Computed values

Q: What does HSE06 hybrid DFT give for interstitial P in diamond-cubic germanium (minimum-energy geometry along the jump path) (remark: a rival form or path lies close; the same calculation in r2SCAN missed its lab check)?
A: The lowest principal value of the elastic dipole (positive if it expands the crystal) (charge +1, Fermi level at the valence band top) is 7.0 eV, the middle principal value of the elastic dipole (positive if it expands the crystal) (charge +1, Fermi level at the valence band top) is 9.5 eV and the highest principal value of the elastic dipole (positive if it expands the crystal) (charge +1, Fermi level at the valence band top) is 18.3 eV.